Calculated properties

With LDA on rescaled PBEsol geometries, we obtain for a large monolayer-high island on the (100) surface of titanium mononitride [Fm$\bar{3}$m] (non-reconstructed, 0 K Wulff shape, step directions considered: [010] and [011]) (remark: the same calculation in r2SCAN+rVV10 missed its lab check) a ratio of the island's greatest width to its least of 1.41, a share of the island's perimeter (taken by the step along [010]) of 100 % and a share of the island's perimeter (taken by the step along [011]) of 0.0 %.
Calculations on a large monolayer-high island on the (110) surface of tungsten [Im$\bar{3}$m] (unreconstructed surface, 2D Wulff shape from step edges parallel to [1$\bar{1}$0], [1$\bar{1}$1] and [001], T = 0 K) with r2SCAN+rVV10 on rescaled PBEsol geometries (remark: this method missed its lab check) yield a ratio of the island's greatest width to its least of 1.47, a share of the island's perimeter (taken by the step along [1-10]) of 6 %, a share of the island's perimeter (taken by the step along [1-11]) of 84 % and a share of the island's perimeter (taken by the step along [001]) of 10 %.
With LDA on rescaled PBEsol geometries, we obtain for a large monolayer island on the (100) surface of Al [Fm-3m] (unreconstructed, Wulff shape at 0 K from the step along [010] and the step along [011]) (remark: the same calculation in r2SCAN+rVV10 missed its lab check; not converged with the slab's thickness or the k-mesh) a ratio of the island's greatest width to its least of 1.35, a share of the island's perimeter (taken by the step along [010]) of 6 % and a share of the island's perimeter (taken by the step along [011]) of 94 %.